Computed values

1. Ni3Ir2Ga3 (Cmmm): DFT (r2SCAN) free-carrier plasma energy without interband screening 3.85 eV, minimum principal-axis bare plasma energy ħω_p,min 3.35 eV, position of the lowest plasmon resonance 18.88 eV, plasmonic FOM (−Re ε/Im ε) at 633 nm 0.27, absorptance averaged over the solar spectrum in the opaque limit 39 %, visible transmittance T_vis at a film thickness of 10 nm 23 %
2. Cu6Rh (R-3m): DFT (r2SCAN) free-carrier plasma energy without interband screening 4.81 eV, minimum principal-axis bare plasma energy ħω_p,min 3.94 eV, plasmonic FOM (−Re ε/Im ε) at 633 nm 0.68, absorptance averaged over the solar spectrum in the opaque limit 31 %, visible transmittance T_vis at a film thickness of 10 nm 24 %, spectral width of the hyperbolic regime 0.00 eV